Computed values

r2SCAN meta-GGA run on MgY₂CoO₆ (11-20) surface (space group R-3, rhombohedral), 5.4 Å thick film finished: average nearest-neighbor distance = 1.933 Å, geometric slab thickness excluding atomic radii = 4.928 Å, minimum nearest-neighbour distance = 1.736 Å
DFT (PBEsol) run on TeSe (010) surface (space group P2₁2₁2₁, orthorhombic), 13.1 Å thick film finished: average nearest-neighbor distance = 2.590 Å, geometric slab thickness excluding atomic radii = 11.80 Å, minimum nearest-neighbour distance = 2.479 Å
r2SCAN meta-GGA run on niobium gallium carbide MAX phase (11-20) surface (space group P6₃/mmc, hexagonal), 7.8 Å thick film finished: average nearest-neighbor distance = 2.276 Å, geometric slab thickness excluding atomic radii = 6.252 Å, minimum nearest-neighbour distance = 2.064 Å
r2SCAN meta-GGA run on TaNbPd (100) surface (space group P4/nmm, tetragonal), 8.2 Å thick film finished: average nearest-neighbor distance = 2.677 Å, geometric slab thickness excluding atomic radii = 6.485 Å, minimum nearest-neighbour distance = 2.621 Å
r2SCAN+D3(BJ) run on scandium tantalate (space group P2/m, monoclinic), isolated sheet, 3-layer finished: average nearest-neighbor distance = 2.004 Å, thickness d from the bottommost to the topmost atom = 11.23 Å, average interlayer spacing = 4.611 Å
r2SCAN meta-GGA run on ReGaSi (space group P4/nmm), (110) surface, 6.7 Å film finished: average nearest-neighbor distance = 2.518 Å, geometric slab thickness excluding atomic radii = 4.775 Å, minimum nearest-neighbour distance = 2.430 Å
r2SCAN meta-GGA run on VPd5Cu4 (space group P4/mmm), (101) surface, 11.8 Å film finished: average nearest-neighbor distance = 2.564 Å, geometric slab thickness excluding atomic radii = 10.93 Å, minimum nearest-neighbour distance = 2.521 Å
DFT (PBEsol) run on Co₃Pt₂NiSi₃ (11-20) surface (space group P3m1, trigonal), 7.6 Å thick film finished: average nearest-neighbor distance = 2.285 Å, geometric slab thickness excluding atomic radii = 5.936 Å, minimum nearest-neighbour distance = 2.216 Å